First-principles data

1. HfSnS4, free-standing 2D crystal: PBE IP 6.61 eV
2. ZrS2, sheet, +1.5% biaxial strain in its plane: LDA IP 6.59 eV